Calculated properties

r2SCAN run on (10-10)-oriented ZrCrGe surface (P-62m, #189), 17.5 Å film finished: D(E) averaged from about 0.2 eV below to about 0.2 eV above E_F = 0.535 states/eV per atom, spin polarisation of the electronic states near the Fermi level = -11.54 %, maximum site-projected spin moment = 3.303 Bohr magnetons